compound; space group; system; functional; remark; result
the gas-phase reaction [PbF2]2 → 2 PbF2; -; -; ωB97M(2)//PBE0-D3(BJ); not checked against measurements; reaction enthalpy for dissociation at 298 K 173.2 kJ mol⁻¹
uncovered (111) face of copper; -; Si atom (bonded to H and 3 N) of intact adsorbed SiH(NMe2)3, adsorbed at a surface density of 1.14 × 10¹⁴ per cm²; PBEsol ΔSCF on r2SCAN+rVV10 geometries; its lab check passed, but had no case like this; Si 2p3/2 core-level binding energy (CLBE, Fermi-level reference, aligned to one measured peak) 101.03 eV
aqueous-phase [Zr(H3SiO4)2(OH)2(H2O)3]; -; "pentagonal bipyramidal, singlet, ligand bound by 2 O, protonated at O ×6; ligand, in any protonation state: silicate"; ωB97M-V/SMD//B3LYP-D4 with no outer waters; -; "lowest Wiberg bond order from Zr to the ligand's O 0.61; highest Wiberg bond order from Zr to the ligand's O 0.67; smallest WBI between Zr and coordinated OH⁻ 0.68; Zr–OH Wiberg bond order (highest value) 0.86; lowest Zr–H2O bond order (Wiberg) 0.26; largest Zr–O(water) Wiberg bond index 0.28"
gas-phase dissociative electron attachment e⁻ + Ga(NHMe)3 → Ga(NHMe)2 + NHMe⁻; -; -; B2GP-PLYP-D3(BJ)//ωB97X-D3(BJ); not checked against measurements; 0 K thermochemical threshold energy 3.15 eV
gas-phase abstraction TS for MoF5 + H → MoF4 + HF; -; triplet pathway; ωB97X-D3(BJ); -; "Mo···F separation in the bond undergoing cleavage 1.94 angstrom; bond order (Mayer) of the Mo–F bond undergoing cleavage 0.72; H-F distance (forming bond) 1.81 angstrom; Mayer bond order (MBO) of the H–F bond being formed 0.10"
gas-phase ligand exchange Cu(acac)2 + AlCl3 → Cu(acac)Cl + Al(acac)Cl2; -; acac: acetylacetonate; ωB97X-D3(BJ); -; "molar reaction entropy Δ_rS at T = 298 K and p = 1 bar 15.2 J/(mol K); ΣZPE(products) − ΣZPE(reactants) 1.9 kJ mol⁻¹"
α-cristobalite SiO2(101) slab with single (Q3) silanols at a coverage of 4.9 nm⁻²; -; "Ta atom (in C2H5Cl3Ta; bonded to C and 3 Cl, and to 2 O of the surface) of the adsorbed product of the step O-TaCl4* + BEt3 → O-TaEtCl3* + BEt2Cl (earlier: TaCl5 binds at O-H and loses Cl as HCl), adsorbed at a surface density of 0.61 × 10¹⁴ per cm²"; PBEsol ΔSCF on r2SCAN+rVV10 geometries; "its lab check passed, but had no case like this; its calibration, in a metal, may not carry over; the product may have lower forms; less sure for a transition metal in a compound"; Ta 4f7/2 core ionization energy (relative to the vacuum level of the surface with no adsorbate, calibrated using one experimental peak) 32.09 eV
hexagonal SiC; P63mc; brittle cleavage parallel to the (0001) crystallographic plane, 4H polytype, cleaved between atomic layers 1.89 Å apart, giving one Si-terminated and one C-terminated surface; r2SCAN; may depend on the slab's thickness; unrelaxed cleavage energy at full separation 7.498 J/m²
a-SiOCN containing 11 at.% H (Si40O40N18C10H14 cell); -; one Ne atom, at the bottleneck in one glass model, encircled by 8 Si, 1 C, 2 N and 5 O atoms, centred 2.13 Å from the closest atom of the undistorted host, tightest contact 2.23 Å from guest Ne to host H; r2SCAN+rVV10; "not checked against measurements; the glass is a bond-switching model"; "bottleneck energy of the easiest permeation path through the glass, relative to the permeant in vacuum 0.01 eV; energy barrier for diffusion along the easiest path through the glass (highest point minus lowest-energy site) 0.16 eV; zero-point energy (ZPE) correction to the energy barrier for permeation 0.02 eV"
a-InGaZnO4 (low density, 5.53 g/cc); -; O atom (bonded to 1 Ga and 2 Zn at 1.84 to 1.91 Å) (the higher in coupling of 2 such), no defects, quench #3; r2SCAN with semicore states; "such values missed their lab check; a learned potential made the glass"; ¹⁷O QCC (C_Q) 5.07 MHz
elementary step AlHF* + * → AlH* + F* on Mo(110); -; -; rev-vdW-DF2; this method missed its lab check; activation energy from the adsorbed reactant 1.08 eV
perovskite BaTiO3 with 1 Ga for Ti and 1 F for O in 8 formula units; -; lowest arrangement found, stress-free, space group Cm, pseudocubic axes a ≤ b ≤ c; PBEsol; not checked against measurements; "lattice parameter a 3.955 angstrom; unit-cell edge length b 3.955 angstrom; lattice parameter c 4.060 angstrom; volume per f.u. 63.52 Å^3; mean metal–anion–metal bridging angle between octahedra 174.2 deg; largest cell-angle deviation Δθ_max from 90° 0.1 deg"